crystal, symmetry, case, functional, calculated band gap [eV]
Co₂MoNi₇W₂, C2/m, "-4.5% (010) biaxial strain, out-of-plane dimension fixed", HSE12s, 0.00
CoAg6Al, P4/mmm, +1.5% biaxial strain in the (001) plane, TM, 0.00
AuCuLu₂, Pmc2₁, -, HSE06, 0.00
Ag3Ni, P4/mmm, -, r²SCAN, 0.00